{"formula": "near-interface B_C in SiO2/4H-SiC (polar faces)", "case": "1.3 Å into the 4H-SiC from interface 1, the Si face, (0001), of 4H-SiC against SiO2, at a site bonded to 4 Si", "xc": "HISS", "remark": "one site in one model; one charge is only metastable; includes a wider rearrangement of the stack; the same calculation in HSE06 missed its lab check", "thermodynamic transition level ε(+1/0) relative to the 4H-SiC valence band maximum [eV]": -0.67}